[LDA] 6-layer WS2 stacked AbA BcB CaC BcB CaC AbA from bottom to top, registry given bottom first, anions in caps (remark: not checked against measurements; the LDA lacks long-range dispersion): interlayer E_bind (per interface) = 12.09 meV Å⁻²